DFT results

PBE predicts that a (11-20)-oriented K4BePAs surface (R3m) (film thickness 5.7 Å) has a surface energy of 0.23 J/m².
r²SCAN predicts that a (11-20)-oriented LuF3 surface (P-3m1) (film thickness 5.8 Å) has a surface energy of 0.65 J/m².
r²SCAN+D3(BJ)-ATM gives a (010)-oriented In4AlP3Sb2 surface (Cm) (film thickness 8.5 Å) (remark: doubtful: it includes the strain energy of another functional's geometry) a surface energy of 0.65 J/m².
PBE predicts that a (111)-oriented cubic Cs2ZrI6 surface (film thickness 13.3 Å) (remark: doubtful: it includes the strain energy of another functional's geometry) has a surface energy of 0.03 J/m².
PBEsol predicts that the (001) surface of Sr2HfZrO6 (P21/c) (11.7 Å film) (remark: doubtful: it includes the strain energy of another functional's geometry) has a surface energy of 1.30 J/m².
PBE gives a (110)-oriented Pt2GeSi surface (P4mm) (film thickness 7.3 Å) (remark: doubtful: it includes the strain energy of another functional's geometry) a surface energy of 0.55 J/m².
PBEsol predicts that a (001)-oriented NbIrSi surface (Pnma) (film thickness 7.3 Å) has a surface energy of 3.06 J/m².
PBEsol predicts that a (11-20)-oriented LaLuO3 surface (P3m1) (film thickness 7.5 Å) (remark: doubtful: it includes the strain energy of another functional's geometry) has a surface energy of 1.09 J/m².